Calculated properties

Calculations on a surface O atom (bonded to H and 2 Al, and to Mo of the adsorbate; donating 2 H bonds to O; level with the adsorbate-free surface's top heavy atom; one of 2 alike) beside the adsorbed product of the step O-H* + MoOCl4 → O-MoOCl3* + HCl on hydroxylated α-Al2O3(0001) surface with 15.3 bridging OH groups per nm² (coverage 0.73 × 10¹⁴ cm⁻²) with r2SCAN on r2SCAN+rVV10 geometries (remark: the product may have lower forms) yield a net Bader charge of the oxygen atom in the ground state of -1.47 e and a Bader charge on O in the core-hole state, including the charge of the hole of -0.93 e.
With r2SCAN on r2SCAN+rVV10 geometries, we obtain for an O atom (in C4H8O; bonded to C, and to Si of the surface) of reacted butanal (turned into C4H9O2 (with OH from the slab, on Si)) on α-cristobalite SiO2(101) slab with single (Q3) silanols at a coverage of 4.9 nm⁻² (coverage 0.61 × 10¹⁴ cm⁻²) (remark: other products may be lower) a net Bader charge of the oxygen atom in the ground state of -1.42 e, a Bader charge on O in the core-hole state, including the charge of the hole of -0.80 e and a change in adsorbate Bader electron population from the ground state to the core-hole state (overestimates electron transfer) of 0.26.
Calculations on Sn on Hf's site next to interstitial O in monoclinic HfO2 in P21/c (charge -2) with r²SCAN yield an O Bader charge (one atom, 2.8 Å from the defect center) of -1.28 e, an O Bader charge (one atom, 3.1 Å from the defect center) of -1.27 e, an O Bader charge (one atom, 3.2 Å from the defect center) of -1.35 e, an O Bader charge (one atom, 3.3 Å from the defect center) of -1.34 e, an O Bader charge (one atom, 3.4 Å from the defect center) of -1.34 e and an O Bader charge (one atom, 3.6 Å from the defect center) of -1.34 e.
With r2SCAN on r2SCAN+rVV10 geometries, we obtain for an O atom (in C3H8AlO2; bonded to H and Al) of the adsorbed product of the step O-AlMe(OiPr)* + H2O → O-Al(OH)(OiPr)* + CH4 (earlier: AlMe2(OiPr) monomer binds at O-H and loses Me as CH4) on amorphous InGaZnO4 with 6.9 OH per nm² (coverage 0.86 per nm²) (remark: one small patch, and a learned potential made the glass; the surface is metastable, as it has a lower form; the product may have lower forms) a net Bader charge of the oxygen atom in the ground state of -1.46 e, a Bader charge on O in the core-hole state, including the charge of the hole of -0.96 e and a change in adsorbate Bader electron population from the ground state to the core-hole state (overestimates electron transfer) of 0.14.